Calculated properties

1. Au3Pt2Sr (space group P6/mmm): r2SCAN real part ε1 of the complex permittivity for 633 nm light -4.2, imaginary dielectric function ε2(633 nm) 14
2. Ir2Y3 (space group R-3): r2SCAN Fermi-level density of states g(EF) in the presence of SOC 0.59 per eV per atom, E_coh with spin-orbit coupling 5.81 eV/atom